Simulation summary

tetragonal MgLaPd2Ga in I-4m2, no. 119, neutral vacancy on the gallium sublattice, 25-atom cell, from the pure elements by SevenNet-l3i5 (machine-learned potential) -> E_form 1.31 eV